According to r2SCAN, Mn3Fe3Ga2 (Pmmm) has an elongation of the equilibrium morphology of 1, a flatness of the Wulff polyhedron of 1.02, an area-weighted mean surface energy from the Wulff construction of 1.808 J m-2, an E_f of a 5 nm nanoparticle of 0.074 eV atom⁻¹ and an equilibrium crystal shape (ECS) sphericity Ψ of 0.94.
According to r2SCAN, Sc3S4 (I4/mmm) has an elongation of the equilibrium morphology of 1.36, a flatness of the Wulff polyhedron of 1, a dominant facet family's share of the equilibrium crystal shape (ECS) area of 73 %, an area-weighted mean surface energy from the Wulff construction of 0.575 J m-2, an E_f of a 5 nm nanoparticle of -2.062 eV atom⁻¹ and an equilibrium crystal shape (ECS) sphericity Ψ of 0.80.
According to r2SCAN, Zn2SiO4 (I-42d) has an elongation of the equilibrium morphology of 1, a flatness of the Wulff polyhedron of 1.01, a dominant facet family's share of the equilibrium crystal shape (ECS) area of 59 %, an area-weighted mean surface energy from the Wulff construction of 1.139 J m-2, an E_f of a 5 nm nanoparticle of -2.141 eV atom⁻¹ and an equilibrium crystal shape (ECS) sphericity Ψ of 0.91.
At the optB86b-vdW level, lithium copper aluminum telluride (LiCuAl2Te4) (I-4) shows an elongation of the equilibrium morphology of 1.205, a flatness of the Wulff polyhedron of 1, a dominant facet family's share of the equilibrium crystal shape (ECS) area of 45 %, an area-weighted mean surface energy from the Wulff construction of 0.50 J m-2, an E_f of a 5 nm nanoparticle of -0.385 eV atom⁻¹ and an equilibrium crystal shape (ECS) sphericity Ψ of 0.92.
At the r²SCAN+rVV10 level, Na3BN2 (P21/c) shows an elongation of the equilibrium morphology of 1.1, a flatness of the Wulff polyhedron of 1.096, a dominant facet family's share of the equilibrium crystal shape (ECS) area of 30 %, an area-weighted mean surface energy from the Wulff construction of 0.69 J m-2, an E_f of a 5 nm nanoparticle of -0.593 eV atom⁻¹ and an equilibrium crystal shape (ECS) sphericity Ψ of 0.93.
At the r²SCAN+D4 level, Sb2PSe2 (C2/m) shows an elongation of the equilibrium morphology of 1.1, a flatness of the Wulff polyhedron of 1.81, a dominant facet family's share of the equilibrium crystal shape (ECS) area of 41 %, an area-weighted mean surface energy from the Wulff construction of 0.36 J m-2, an E_f of a 5 nm nanoparticle of -0.083 eV atom⁻¹ and an equilibrium crystal shape (ECS) sphericity Ψ of 0.86.
At the r2SCAN level, zirconium oxide (Zr4O) (R-3) shows an elongation of the equilibrium morphology of 1.03, a flatness of the Wulff polyhedron of 1, a dominant facet family's share of the equilibrium crystal shape (ECS) area of 32.5 %, an area-weighted mean surface energy from the Wulff construction of 1.85 J m-2, an E_f of a 5 nm nanoparticle of -0.941 eV atom⁻¹ and an equilibrium crystal shape (ECS) sphericity Ψ of 0.95.
According to r2SCAN, BiCo2O6 (P-31m) has an elongation of the equilibrium morphology of 1, a flatness of the Wulff polyhedron of 1.52, an area-weighted mean surface energy from the Wulff construction of 0.87 J m-2, an E_f of a 5 nm nanoparticle of -1.023 eV atom⁻¹ and an equilibrium crystal shape (ECS) sphericity Ψ of 0.91.
At the r²SCAN+rVV10 level, strontium yttrium oxide (SrYO) (C2/m) shows an elongation of the equilibrium morphology of 1.01, a flatness of the Wulff polyhedron of 1.355, a dominant facet family's share of the equilibrium crystal shape (ECS) area of 24 %, an area-weighted mean surface energy from the Wulff construction of 0.64 J m-2, an E_f of a 5 nm nanoparticle of -1.933 eV atom⁻¹ and an equilibrium crystal shape (ECS) sphericity Ψ of 0.92.
According to r²SCAN+U+rVV10, calcium tantalum molybdenum oxide (Ca2TaMoO6) (P21/m) has an elongation of the equilibrium morphology of 1.08, a flatness of the Wulff polyhedron of 1.06, a dominant facet family's share of the equilibrium crystal shape (ECS) area of 22 %, an area-weighted mean surface energy from the Wulff construction of 1.71 J m-2, an E_f of a 5 nm nanoparticle of -2.915 eV atom⁻¹ and an equilibrium crystal shape (ECS) sphericity Ψ of 0.93.
According to r²SCAN+rVV10, erbium molybdenum carbide (Er2Mo2C3) (C2/m) has an elongation of the equilibrium morphology of 1.18, a flatness of the Wulff polyhedron of 1.02, a dominant facet family's share of the equilibrium crystal shape (ECS) area of 45 %, an area-weighted mean surface energy from the Wulff construction of 2.19 J m-2, an E_f of a 5 nm nanoparticle of -0.254 eV atom⁻¹ and an equilibrium crystal shape (ECS) sphericity Ψ of 0.89.
According to r2SCAN, NaTa2C3 (P-3m1) (remark: with most of the surface rearranged) has an elongation of the equilibrium morphology of 1.53, a flatness of the Wulff polyhedron of 1, a dominant facet family's share of the equilibrium crystal shape (ECS) area of 46 %, an area-weighted mean surface energy from the Wulff construction of 0.90 J m-2, an E_f of a 5 nm nanoparticle of 0.073 eV atom⁻¹ and an equilibrium crystal shape (ECS) sphericity Ψ of 0.92.
According to r2SCAN, Rh5In7 (I4mm) has an elongation of the equilibrium morphology of 1.02, a flatness of the Wulff polyhedron of 1, an area-weighted mean surface energy from the Wulff construction of 1.16 J m-2, an E_f of a 5 nm nanoparticle of -0.207 eV atom⁻¹ and an equilibrium crystal shape (ECS) sphericity Ψ of 0.96.
According to r2SCAN, hafnium boride (Hf3B4) (Immm) has an elongation of the equilibrium morphology of 1.03, a flatness of the Wulff polyhedron of 1.288, a dominant facet family's share of the equilibrium crystal shape (ECS) area of 45 %, an area-weighted mean surface energy from the Wulff construction of 2.67 J m-2, an E_f of a 5 nm nanoparticle of -0.655 eV atom⁻¹ and an equilibrium crystal shape (ECS) sphericity Ψ of 0.92.
According to r²SCAN+rVV10, ordered Zr0.25Ti0.75N (Pm-3m) has an elongation of the equilibrium morphology of 1, a flatness of the Wulff polyhedron of 1, a dominant facet family's share of the equilibrium crystal shape (ECS) area of 94 %, an area-weighted mean surface energy from the Wulff construction of 1.784 J m-2, an E_f of a 5 nm nanoparticle of -1.787 eV atom⁻¹ and an equilibrium crystal shape (ECS) sphericity Ψ of 0.83.
At the r2SCAN level, Ruddlesden-Popper Sr2FeO4 shows an elongation of the equilibrium morphology of 1, a flatness of the Wulff polyhedron of 1.26, a dominant facet family's share of the equilibrium crystal shape (ECS) area of 55 %, an area-weighted mean surface energy from the Wulff construction of 0.77 J m-2, an E_f of a 5 nm nanoparticle of -2.436 eV atom⁻¹ and an equilibrium crystal shape (ECS) sphericity Ψ of 0.82.
According to r2SCAN, zinc vanadium oxide (Zn3V2O8) (Cmce) has an elongation of the equilibrium morphology of 1.078, a flatness of the Wulff polyhedron of 1.11, a dominant facet family's share of the equilibrium crystal shape (ECS) area of 41 %, an area-weighted mean surface energy from the Wulff construction of 0.72 J m-2, an E_f of a 5 nm nanoparticle of -2.087 eV atom⁻¹ and an equilibrium crystal shape (ECS) sphericity Ψ of 0.93.
According to r2SCAN, zirconium germanide (Zr3Ge) (P42/n) has an elongation of the equilibrium morphology of 1.01, a flatness of the Wulff polyhedron of 1, a dominant facet family's share of the equilibrium crystal shape (ECS) area of 20 %, an area-weighted mean surface energy from the Wulff construction of 1.827 J m-2, an E_f of a 5 nm nanoparticle of -0.299 eV atom⁻¹ and an equilibrium crystal shape (ECS) sphericity Ψ of 0.97.
According to r²SCAN+rVV10, the La-Cu-Zn compound LaCuZn3 (Cmcm) has an elongation of the equilibrium morphology of 1, a flatness of the Wulff polyhedron of 1.02, a dominant facet family's share of the equilibrium crystal shape (ECS) area of 26 %, an area-weighted mean surface energy from the Wulff construction of 1.277 J m-2, an E_f of a 5 nm nanoparticle of -0.108 eV atom⁻¹ and an equilibrium crystal shape (ECS) sphericity Ψ of 0.96.
At the r²SCAN+D4 level, tantalum selenide (TaSe3) (P21/m) shows an elongation of the equilibrium morphology of 3.1, a flatness of the Wulff polyhedron of 1.67, a dominant facet family's share of the equilibrium crystal shape (ECS) area of 40 %, an area-weighted mean surface energy from the Wulff construction of 0.27 J m-2, an E_f of a 5 nm nanoparticle of -0.700 eV atom⁻¹ and an equilibrium crystal shape (ECS) sphericity Ψ of 0.72.
According to r²SCAN+rVV10, UPdSb2 (P4/nmm) has an elongation of the equilibrium morphology of 1, a flatness of the Wulff polyhedron of 1.07, an area-weighted mean surface energy from the Wulff construction of 1.14 J m-2, an E_f of a 5 nm nanoparticle of -0.418 eV atom⁻¹, an equilibrium crystal shape (ECS) sphericity Ψ of 0.96 and an A({001})/A_total from the Wulff construction of 8.3 %.
At the r2SCAN level, Zr3ZnO (Cmcm) shows an elongation of the equilibrium morphology of 1.05, a flatness of the Wulff polyhedron of 1.089, a dominant facet family's share of the equilibrium crystal shape (ECS) area of 24 %, an area-weighted mean surface energy from the Wulff construction of 1.76 J m-2, an E_f of a 5 nm nanoparticle of -1.099 eV atom⁻¹ and an equilibrium crystal shape (ECS) sphericity Ψ of 0.96.
At the r2SCAN level, Ta3Ge (P42/n) shows an elongation of the equilibrium morphology of 1.13, a flatness of the Wulff polyhedron of 1, a dominant facet family's share of the equilibrium crystal shape (ECS) area of 41.2 %, an area-weighted mean surface energy from the Wulff construction of 2.38 J m-2, an E_f of a 5 nm nanoparticle of -0.003 eV atom⁻¹ and an equilibrium crystal shape (ECS) sphericity Ψ of 0.94.
According to r2SCAN, Ti7NbC8 (Fm-3m) has an elongation of the equilibrium morphology of 1, a flatness of the Wulff polyhedron of 1, an area-weighted mean surface energy from the Wulff construction of 1.727 J m-2 and an E_f of a 5 nm nanoparticle of -0.794 eV atom⁻¹.
At the r2SCAN level, GdNi3ZnB (P6/mmm) shows an elongation of the equilibrium morphology of 1, a flatness of the Wulff polyhedron of 1.07, a dominant facet family's share of the equilibrium crystal shape (ECS) area of 36 %, an area-weighted mean surface energy from the Wulff construction of 1.813 J m-2, an E_f of a 5 nm nanoparticle of -0.314 eV atom⁻¹ and an equilibrium crystal shape (ECS) sphericity Ψ of 0.96.
According to r²SCAN+rVV10, Y3P2Se (P-3m1) has an elongation of the equilibrium morphology of 1, a flatness of the Wulff polyhedron of 1.01, a dominant facet family's share of the equilibrium crystal shape (ECS) area of 95 %, an area-weighted mean surface energy from the Wulff construction of 0.95 J m-2, an E_f of a 5 nm nanoparticle of -1.827 eV atom⁻¹ and an equilibrium crystal shape (ECS) sphericity Ψ of 0.82.
At the r2SCAN level, Ni2O3 (R-3c) shows an elongation of the equilibrium morphology of 1.07, a flatness of the Wulff polyhedron of 1, an area-weighted mean surface energy from the Wulff construction of 1.203 J m-2 and an E_f of a 5 nm nanoparticle of -0.977 eV atom⁻¹.
At the r2SCAN level, the La-Hg compound LaHg5 (P-62m) shows an elongation of the equilibrium morphology of 1.12, a flatness of the Wulff polyhedron of 1, a dominant facet family's share of the equilibrium crystal shape (ECS) area of 40 %, an area-weighted mean surface energy from the Wulff construction of 0.55 J m-2, an E_f of a 5 nm nanoparticle of -0.242 eV atom⁻¹ and an equilibrium crystal shape (ECS) sphericity Ψ of 0.96.
At the r2SCAN level, Zr4GeC2 (Cmcm) shows an elongation of the equilibrium morphology of 1.09, a flatness of the Wulff polyhedron of 1.01, a dominant facet family's share of the equilibrium crystal shape (ECS) area of 50 %, an area-weighted mean surface energy from the Wulff construction of 1.869 J m-2, an E_f of a 5 nm nanoparticle of -0.654 eV atom⁻¹ and an equilibrium crystal shape (ECS) sphericity Ψ of 0.90.
According to r2SCAN, the Fe-Ni compound Fe5Ni2 (I4/mmm) has an elongation of the equilibrium morphology of 1, a flatness of the Wulff polyhedron of 1.05, an area-weighted mean surface energy from the Wulff construction of 2.428 J m-2, an E_f of a 5 nm nanoparticle of 0.189 eV atom⁻¹ and an equilibrium crystal shape (ECS) sphericity Ψ of 0.97.
According to r2SCAN, ZrTe (P-6m2) (remark: with most of the surface rearranged) has an elongation of the equilibrium morphology of 1.42, a flatness of the Wulff polyhedron of 1, a dominant facet family's share of the equilibrium crystal shape (ECS) area of 70 %, an area-weighted mean surface energy from the Wulff construction of 1.009 J m-2, an E_f of a 5 nm nanoparticle of -0.847 eV atom⁻¹ and an equilibrium crystal shape (ECS) sphericity Ψ of 0.95.
At the r²SCAN+rVV10 level, sodium zinc fluoride (Na3ZnF6) (P21/c) shows an elongation of the equilibrium morphology of 1.01, a flatness of the Wulff polyhedron of 1.068, a dominant facet family's share of the equilibrium crystal shape (ECS) area of 25 %, an area-weighted mean surface energy from the Wulff construction of 0.55 J m-2, an E_f of a 5 nm nanoparticle of -2.556 eV atom⁻¹ and an equilibrium crystal shape (ECS) sphericity Ψ of 0.94.